At the HSE06+D3 level, C4H9PO4S (Pc) shows an average volume per atom of 10.9 Å³ per atom.